Within rev-vdW-DF2, SnMoSe4 (space group P-6m2) (+1.5% biaxial strain in the (0001) plane) is found to have a volume per atom of 23.3 Å³ per atom. monoclinic LaScTiBiO6 (space group #6) (pressurized to 4 GPa) was studied in MACE-MPA-0 (machine-learned potential), where its volume per atom equals 14.2 Å³ per atom. Within DFT-PBE, monoclinic AgInSn (space group #8) (ε_biax = +2% in the (010) plane, all other strains zero) (remark: doubtful) is found to have an average Fermi velocity of 9.584 10⁵ m/s and a strain energy of 5.121 meV per atom. Within DFT (r2SCAN), NiNbO4 (space group P2/c) is found to have a formation energy per atom of -2.07 eV per atom. HfZrO4 (space group I41/a) was studied in DFT-PBEsol, where its ε(0) equals 55.8. In experiments on Hf0.5Zr0.5O2 (alloy, mixed orthorhombic/tetragonal), the static permittivity is 61 (298 K, 10 nm ALD film, oxygen-deficient (0.1 s ozone dose), 1 kHz, zero bias, small-signal capacitance). Within DFT (r2SCAN), trigonal Mn2Tl3V3O14 (space group #157) is found to have a net magnetic moment μ of 0.18 μB/atom. Within hybrid DFT (HSE06), trigonal YbMg2SbBi (space group #156) (uniaxial [0001] strain of -1.5%) (remark: 4f levels left out) is found to have a calculated smallest valence-to-conduction band gap at the same k-point of 1.398 eV. Within rSCAN, trigonal CoNiIn (space group #156) is found to have a net magnetic moment μ of 0.56 μB/atom.